Simulation summary

Crystal & Theory & Remark & Surface reaction energy ΔE, each adsorbate in its own cell [eV] \\
\hline
dissociation of adsorbed cyclo[CH2CH2CH2CH2CH] into cyclo[CH2CH2CH2CHCH]* and H* on Ru(10-15) & rev-vdW-DF2 & not checked against measurements & -0.54 \\
CH2CHCH2* + O* → CH2CCH2* + OH* step on the (321) surface of Mo & r2SCAN+rVV10//rev-vdW-DF2 & not checked against measurements & 0.66 \\